Computed values

film of VSn2 on 6H-SiC (000-1) by r²SCAN with HSE06 band edges (remark: this method failed its lab check) → Schottky barrier to the conduction band 1.37 eV, Schottky barrier to the valence band 1.54 eV
LaMg (100) [Pm-3m] deposited on MgSiN2 (100) [Pna2_1] by r²SCAN+rVV10 (remark: this method failed a lab check: work of separation) → work of separation 2.03 J/m^2
V (110) on a LaAlO3 (11−20) substrate by r²SCAN+rVV10 → interfacial spacing d 1.41 angstrom
AlBa electrode on a-HfO2 by r²SCAN with HSE06 band edges (remark: a learned potential made the glass; doubtful) → Schottky barrier to the valence band 4.631 eV
Cu (111) on a ZnWO4 (010) substrate by r²SCAN+rVV10 → interfacial spacing d 2.10 angstrom
SrBi2O4 (100) [C2/m]/CrN (100) [Fm-3m] heterojunction by r²SCAN+rVV10 with HSE06 band edges → valence band offset (film relative to the substrate) -1.39 eV, conduction band offset (film relative to the substrate) 0.52 eV
film of IrSi on AlP (001) by DFT-r2SCAN → areal energy density of the interface 1.49 J/m^2
Ir (111) on a PbF2 (111) substrate by r²SCAN+rVV10 with HSE06 band edges → Schottky barrier to the conduction band 2.94 eV